First-principles data

Within r2SCAN meta-GGA, Ni3CuAl4 in P4/mmm is found to have a maximum ρλ over the transport axes of 11.1 ×10⁻¹⁶ Ω m².
The 193Ir Mössbauer effect in CaNiIr2Al4 in R-3m was studied in r2SCAN meta-GGA, where its δ_IS (Ir, rel. to Ir metal) equals 0.88 mm/s.
Within r2SCAN meta-GGA, Y3PdAl2 in P4/mmm is found to have an average QTAIM atomic volume of Y of 16.9 Å³, an average QTAIM atomic volume of Pd of 28.3 Å³ and an average QTAIM atomic volume of Al of 28.9 Å³.
Within r2SCAN meta-GGA, Ra2Au in Pnnm is found to have an average QTAIM atomic volume of Ra of 54.0 Å³ and an average QTAIM atomic volume of Au of 52.2 Å³.
Within r2SCAN+rVV10, C6H8CdN10O4 in C2/c is found to have an average QTAIM charge of Cd of 1.34 e, an average QTAIM charge of C of 1.26 e, an average QTAIM charge of O of -1.27 e, an average QTAIM charge of N of -0.63 e and an average QTAIM charge of H of 0.31 e.
LaPt4Zn6 in P-6m2 was studied in r2SCAN meta-GGA, where its Zn 3d orbital occupancy per atom equals 10 and its band center ε_3d − E_F of occupied Zn states equals -7.24 eV.
C10H8Br2CuN2 in C2/c was studied in r2SCAN+rVV10, where its volumetric mass density equals 2.42 g cm⁻³.
ordered PdIn0.75Ga0.25 in R3 was studied in r2SCAN meta-GGA (remark: metallic, and in good metals electrons carry most of the heat), where its bulk/shear modulus ratio equals 3.29, its longitudinal sound velocity equals 4.18 km/s, its speed of sound (transverse waves) equals 1.94 km/s, its Debye sound velocity v_D equals 2.19 km/s, its Debye temperature equals 253 K and its amorphous limit of the lattice thermal conductivity equals 0.67 W/(m K).
Na2GeTeS4 in I-4 was studied in r2SCAN meta-GGA, where its m_h* (ab plane) equals 3.3 m_0 and its m*_h,∥c equals 6.9 m_0.
Within r2SCAN meta-GGA, Ti3ZnC in Pm-3m is found to have a B_0 of 160 GPa.
Within r2SCAN+rVV10, Y2In3UTe6 in C2/m is found to have an electron effective mass for density of states calculations of 2.0 m_0, an effective density of states in the conduction band at 300 K of 7e+19 per cm³, a separation between the lowest conduction band and the next one of the same spin of 0.03 eV, a m_h* of 0.21 m_0, a density-of-states mass m_d* for holes of 0.20 m_0 and an effective density of states in the valence band at 300 K of 2.3e+18 per cm³.
Within HSE06 hybrid DFT, SrCaMg2Sn2 in P3m1 is found to have a calculated energy gap of 0.00 eV.
Within r2SCAN meta-GGA, Sc4Ga2O in I4/mmm is found to have a calculated energy gap of 0.00 eV.
Within r2SCAN+rVV10, RbGeH2 in C2 is found to have a magnitude of the Ge quadrupole coupling constant of 54.6 MHz and a highest pure quadrupole resonance frequency of germanium of 8.88 MHz.
Within r2SCAN shifted to the HSE06 gap, Rb4NpPu3O8 in R-3m is found to have a calculated offset of the absorption onset above the band gap of 0.02 eV, a photon energy hν at the 10 per micron onset of direct absorption of 2.01 eV, a direct optical absorption coefficient α at λ = 589 nm of 10 per μm and a photovoltaic efficiency limit of a 0.5 μm film from direct optical transitions of 28.3 %.
Within r2SCAN meta-GGA, BaBe2Si2O7 in Pnma is found to have a splitting of the top two valence bands of 0.00 eV.